Q: What does HSE06-D3(BJ)//r2SCAN+rVV10 give for the reaction [C2H2N3]* + MoO2Cl2 → Cl* + [C2H2N3]MoO2Cl at a full inhibitor layer of 1,2,4-triazole (bound by triazole + OH* → C2H2N3* + H2O; 3.4 per nm²), less one molecule per cell, on amorphous SiO2 with 4.1 OH per nm² (1.45 nm² cell) (remark: not checked against measurements; one patch of a glass that a learned potential made; the slab has a lower form)?
A: The transition-state energy (relative to the separated reactants) is -0.12 eV, the activation barrier (from the adsorbed state) is 0.98 eV and the reaction energy (from the separated reactants to the separated products) is 0.41 eV.

Q: What does HSE06-D3(BJ)//r2SCAN+rVV10 give for the reaction Ru(tmm)(CO)3 → Ru(tmm)(CO)2* + CO (Ru(tmm)(CO)3 = tricarbonyl(trimethylenemethane)ruthenium) at a full inhibitor layer of bis(dimethylamino)dimethylsilane (bound by SiMe2(NMe2)2 + H* → SiC4H12N* + C2H7N; 1.4 per nm²), less one molecule per cell, on Cu2O(100) model of the Cu native oxide, with 5.6 bridging OH sites per nm² (surface cell area 1.43 nm²) (remark: not checked against measurements; an unconfirmed saddle)?
A: The transition-state energy (relative to the separated reactants) is 0.77 eV, the activation barrier (from the adsorbed state) is 1.54 eV and the shift of the transition-state energy by the inhibitor (inhibited less uninhibited surface, each at its best site) is -0.26 eV.

Q: What does HSE06-D3(BJ)//r2SCAN+rVV10 give for the reaction [C6H6N]* + TiCl4 → Cl* + [C6H6N]TiCl3 at a full inhibitor layer of aniline (bound by aniline + OH* → C6H6N* + H2O; 2.7 per nm²) on amorphous TiO2 with 4.1 OH per nm² (1.46 nm² cell) (remark: not checked against measurements; a lower path may exist; from a constrained structure, not a true saddle; one patch of a glass that a learned potential made; the products lie above the transition state; the top may be a constrained point on the way into the layer)?
A: The transition-state energy (relative to the separated reactants) is -0.84 eV.

Task: estimate the optB88-vdW//r2SCAN+rVV10 result for the reaction WF6 → WF5* + F* at a full inhibitor layer of acetylacetone (enol) (bound by Hacac + NH2* → C5H7O2* + NH3; 3.4 per nm²) on non-crystalline Si3N4 with 4.3 surface NH2 and 4.3 surface NH per square nanometer (surface cell area 1.16 nm²) (remark: not checked against measurements; from a constrained structure, not a true saddle; its edge-sharing tetrahedra may be unusually reactive; one patch of a glass that a learned potential made; the slab has a lower form).
Answer: transition-state energy (relative to the separated reactants) 1.14 eV, activation barrier (from the adsorbed state) 1.59 eV and shift of the transition-state energy by the inhibitor (inhibited less uninhibited surface, each at its best site) 1.61 eV

Q: What does r2SCAN+rVV10 give for the reaction Ru(tmm)(CO)3 → Ru(tmm)(CO)2* + CO* (Ru(tmm)(CO)3 = tricarbonyl(trimethylenemethane)ruthenium) at a full inhibitor layer of butylphosphonic acid (bound by BuPO3H2 → PC4H10O3* + ½ H2; 5.6 per nm²) on bare TiN(100) slab (surface cell area 1.78 nm²) (remark: not checked against measurements; a surface atom is drawn up, over an unknown barrier; from a constrained structure, not a true saddle; its electronic state is in doubt)?
A: The transition-state energy (relative to the separated reactants) is 10.13 eV, the activation barrier (from the adsorbed state) is 10.49 eV and the shift of the transition-state energy by the inhibitor (inhibited less uninhibited surface, each at its best site) is 10.90 eV.

Q: What does r2SCAN+rVV10 give for the reaction Mo(C6H6)2 → Mo(C6H6)* + C6H6 on hydroxylated monoclinic ZrO2 (-111) surface with a bridging OH density of 4.5 nm⁻² (surface cell area 1.33 nm²) (remark: this method missed its lab check on barriers; a lower path may exist; a structure isn't fully relaxed; from a constrained structure, not a true saddle)?
A: The transition-state energy (relative to the separated reactants) is 1.36 eV.

Task: estimate the rev-vdW-DF2 on r2SCAN+rVV10 geometries result for the reaction Si-N + H2 → Si-H + H-N of one molecule with one Si-N bond in a-SiBCN (8 at.% H, Si28B24N54C8H10 supercell) (single representative site, r(Si–N) = 1.75 Å, 4 N on the attacked Si, 1 B + 2 Si on the leaving N, angles to the bond 109°/129°) (remark: barely checked against measurements; the glass is a bond-switching model; this glass's gap and easiest reactions may be those of defects; probably about 0.2 eV too low, to judge by coupled cluster on molecules; the attacked bond doesn't fully break).
Answer: transition-state energy (relative to the free gas and the empty glass) 2.87 eV and activation barrier (from the molecule's lowest state beside the bond) 2.48 eV

Q: What does optB88-vdW//r2SCAN+rVV10 give for the reaction [S]* + Hf(NEtMe)4 → NEtMe* + [S]Hf(NEtMe)3* (Hf(NEtMe)4 = tetrakis(ethylmethylamido)hafnium) at a full inhibitor layer of butanethiol (bound by BuSH → C4H9* + S* + ½ H2; 2.7 per nm²) on bare W(110) slab (surface cell area 1.48 nm²) (remark: not checked against measurements; an unconfirmed saddle)?
A: The transition-state energy (relative to the separated reactants) is 0.11 eV.